Task: estimate the rev-vdW-DF2 result for formation of cyclo[CH2CH2CH2CHCH]* and H* from cyclo[CH2CH2CH2CH2CH]* on the Ru(10-15) facet (remark: this method missed its lab check).
Answer: activation energy from the adsorbed reactant 0.07 eV